Calculated properties

| compound | system | functional | remark | Eth (thermochemical, 0 K) [eV] |
|---|---|---|---|---|
| gas-phase dissociative electron attachment e⁻ + SnCl4(NCMe) → SnCl3(NCMe)⁻ (as loosely held pieces) + Cl | NCMe: acetonitrile | r2SCAN-D4//ωB97X-D3(BJ) | not checked against measurements | -0.74 |
| gas-phase dissociative electron attachment e⁻ + Ru(allyl)Br → Ru(allyl)⁻ + Br | - | r2SCAN-D4//ωB97X-D3(BJ) | not checked against measurements; a ground state's spin is unsure; lacks the spin-orbit correction | 3.49 |
| gas-phase dissociative ionization e⁻ + Ir(hfac)(cod) → Ir(hfac) + cod⁺ + 2 e⁻ | cod: 1,5-cyclooctadiene, hfac: hexafluoroacetylacetonato | ωB97M-V//ωB97X-D3(BJ) | not checked against measurements | 13.63 |
| gas-phase dissociative electron attachment e⁻ + FeCpCl(CO) → FeCl(CO)⁻ + Cp | - | ωB97M-V//ωB97X-D3(BJ) | not checked against measurements; a ground state's spin is unsure; spin-contaminated | 1.17 |